Computed values

1. amorphous In-Ga oxide (In:Ga = 2:1), O atom (bonded to 1 In and 2 Ga; 2.83 Å from the defect) at interstitial H (charge +1; as a hydroxyl; nearest metals In at 2.6 Å, In at 2.6 Å, In at 2.9 Å, In at 3.2 Å and Ga at 3.4 Å): HSE06 on r2SCAN geometries (remark: such values missed their lab check; a learned potential made the glass) ¹⁷O QCC (C_Q) 5.93 MHz
2. C atom adsorbed on Ir(211) at an O precoverage of 3.7 nm⁻², surface cell area 1.09 nm²: RPBE//rev-vdW-DF2 (remark: the same calculation in rev-vdW-DF2 missed its lab check on clean surfaces) formation energy referenced to gas-phase CH4 and H2 2.11 eV, adsorption energy difference from the bare surface (positive if weaker) 0.53 eV
3. orthorhombic dinickel silicide (Ni2Si) (#62), Pt(Ni) center, Ni site, Wyckoff 4c, nearest neighbor Si, d_NN = 2.32 Å: RPBE (remark: not checked against measurements) formation energy relative to the most stable Pt site in the extreme Ni-rich limit, where a native defect has zero formation energy 0.00 eV, formation energy relative to the most stable Pt site in the extreme Si-rich limit, where a native defect has zero formation energy 0.00 eV, ΔE_f relative to the most stable Pt site (midpoint chemical potentials) 0.00 eV
4. cubic ScAl (#221), disorder due to antisite defects, long-range order parameter S = 0.75, with 1 fully ordered and 0 fully disordered, static lattice, directionally averaged: PBEsol + Kubo-Greenwood (remark: not checked against measurements; run without spin, though such a defect may be magnetic) ρ_0 153 μΩ-cm